Simulation summary

(100)-oriented RuIr4 surface in I4/m, no. 87, 9.0 Å thick layer by DFT-HSE06 (remark: doubtful: it includes the strain energy of another functional's geometry) -> specific surface energy 3.78 J/m2
(001)-oriented Au5Cu6Zn surface in Immm, no. 71, 17.7 Å thick layer by vdW-DF2 (remark: doubtful: it includes the strain energy of another functional's geometry) -> specific surface energy 0.60 J/m2
BaPdAg2 in R-3m, (11-20) surface, 4.6 Å film by DFT-r2SCAN -> specific surface energy 0.74 J/m2
(100)-oriented SrO3 surface in Aea2, no. 41, 11.7 Å thick layer by r2SCAN+SOC -> specific surface energy 0.55 J/m2
(100)-oriented TiCoNiZn surface in I-4m2, no. 119, 5.8 Å thick layer by DFT-HSE06 (remark: doubtful: it includes the strain energy of another functional's geometry) -> specific surface energy 2.38 J/m2
(110)-oriented rutile molybdenum dioxide surface in P4_2/mnm, no. 136, 6.5 Å thick layer by DFT-HSE06 (remark: doubtful: it includes the strain energy of another functional's geometry) -> specific surface energy 1.14 J/m2
Zr5C2N3 in I4/mmm, (110) surface, 9.2 Å film by MACE-MPA-0 (machine-learned potential) -> specific surface energy 1.71 J/m2
(010)-oriented WRuCu2Al6 surface in Amm2, no. 38, 4.3 Å thick layer by DFT-PBEsol -> specific surface energy 1.53 J/m2
(11-20)-oriented Hf4GeC2Bi surface in P-6m2, no. 187, 6.7 Å thick layer by PET-OMAD-S (machine-learned potential) -> specific surface energy 1.98 J/m2
(010)-oriented ordered Rb0.5K0.5C surface in Pnma, no. 62, 14.3 Å thick layer by DFT-PBEsol -> specific surface energy 0.26 J/m2
(10-11)-oriented Ni6ZnGa8 surface in R-3, no. 148, 11.1 Å thick layer by DFT-r2SCAN -> specific surface energy 1.74 J/m2
BaAs2P in C2/m, (001) surface, 9.0 Å film by PET-OMat-S (machine-learned potential) -> specific surface energy 0.40 J/m2